Compound	System	Method	Remark	Result
GaAlAs2 (P-4m2) doped with cadmium to 3.4×10²⁰ cm⁻³ (3.12% of the aluminum sites)	ordered alloy, neutral dopants in a periodic supercell, undoped r2SCAN lattice parameters, without SOC	TASK on r2SCAN geometries	not checked against measurements	penetration of the Fermi level into the valence band of the impurity-free host with as many holes in a uniform negative background 0.126 eV
2H-WSe2 (P63/mmc) with V on 4.17% of the W sites (6.7×10²⁰ cm⁻³)	bulk layered crystal, periodic array of neutral dopants, at the undoped r2SCAN+rVV10 lattice, no spin-orbit coupling	LAK on r2SCAN+rVV10 geometries	not checked against measurements	rigid-band EV − EF of the undoped host at the same hole density 0.300 eV; N(EF) of the undoped host with rigid bands at the same hole concentration 5.2e+21 per eV per cm³